Computed values

PtNa2S3 (space group C2/m) was studied in PBE, where its magnetization M equals 0.00 μB/atom.